Calculated properties

With r2SCAN+D3, we obtain for La2BrClF4 (R3m) a net magnetic moment of 0.00 μB per atom.

With r²SCAN, we obtain for Li2Mg2AlP3 (Imm2) a net magnetic moment of 0.00 μB per atom.

Calculations on CsTlGe2Cl6 (R3, #146) with r2SCAN+rVV10 yield a net magnetic moment of 0.00 μB per atom.

With GGA-PBE, we obtain for Pt2Si (Fm-3m, #225) a net magnetic moment of 0.00 μB per atom.

Calculations on anti-Th3P4-type Y4Sb3 with GGA-PBE yield a net magnetic moment of 0.00 μB per atom.

Calculations on Ba2ZnO2Te (P4/mmm, #123) with r²SCAN yield a net magnetic moment of 0.00 μB per atom.

With r2SCAN+rVV10, we obtain for Ti5Rh4Pb2 (I4/mmm, #139) a net magnetic moment of 0.25 μB per atom.

With r²SCAN, we obtain for Na2SnCl6 (R3, #146) a net magnetic moment of 0.00 μB per atom.

With r2SCAN+rVV10, we obtain for NbIO6 (P2_1/c, #14) a net magnetic moment of 0.00 μB per atom.

With r2SCAN+rVV10, we obtain for CdInBr3 (Pnma, #62) a net magnetic moment of 0.00 μB per atom.

Calculations on PdSnF8 (C2/m, #12) with rev-vdW-DF2 yield a net magnetic moment of 0.00 μB per atom.

Calculations on ZrCuAs2 (P4/nmm, #129) with r²SCAN yield a net magnetic moment of 0.00 μB per atom.

With r²SCAN, we obtain for La2Mg3Al (P4_332, #212) a net magnetic moment of 0.00 μB per atom.

With r²SCAN, we obtain for TlTeF5 (P2_1/m, #11) a net magnetic moment of 0.00 μB per atom.

With HSE06+D3, we obtain for NbSe2I2 (P-1, #2) a net magnetic moment of 0.00 μB per atom.

With r²SCAN, we obtain for Na2BeF4 (Fd-3m, #227) a net magnetic moment of 0.00 μB per atom.

Calculations on HgIn (R-3m, #166) with GGA-PBE yield a net magnetic moment of 0.00 μB per atom.

Calculations on LiClO3 (C2/m, #12) with r2SCAN+rVV10 yield a net magnetic moment of 0.00 μB per atom.

Calculations on Cs2Ba8Pt3Au7 (Amm2) with GGA-PBE yield a net magnetic moment of 0.00 μB per atom.

With r²SCAN, we obtain for Nb4CuSiSb2 (I4/mcm, #140) a net magnetic moment of 0.00 μB per atom.

With r2SCAN+rVV10, we obtain for PbCd2TiO6 (R3, #146) a net magnetic moment of 0.00 μB per atom.

Calculations on Rb2ZrO3 (C2/m) with r²SCAN yield a net magnetic moment of 0.00 μB per atom.

With r²SCAN, we obtain for Rb3GaO3 (C2/m, #12) a net magnetic moment of 0.00 μB per atom.

With r²SCAN, we obtain for Li2Sr3Ni3P2 (R-3m, #166) (remark: the magnetic order is undecided) a net magnetic moment of 0.10 μB per atom.

Calculations on SrSc2O4 (Fd-3m, #227) with r²SCAN yield a net magnetic moment of 0.00 μB per atom.

With r2SCAN+rVV10, we obtain for SrZnSb2 (P4/nmm, #129) a net magnetic moment of 0.00 μB per atom.

Calculations on Ta2NbC3 (P6_3/mmc, #194) with r²SCAN yield a net magnetic moment of 0.00 μB per atom.

Calculations on LaBS3 (Pna21) with r2SCAN+rVV10 yield a net magnetic moment of 0.00 μB per atom.

Calculations on Zn2SbI (I-42d, #122) with r2SCAN+D4 yield a net magnetic moment of 0.00 μB per atom.

Calculations on Mg3NF3 (Pm-3m) with r2SCAN+rVV10 yield a net magnetic moment of 0.00 μB per atom.

With HSE06+D3, we obtain for AgAlI4 (I-42m) a net magnetic moment of 0.00 μB per atom.

With r²SCAN, we obtain for CsCl-type LiAu a net magnetic moment of 0.00 μB per atom.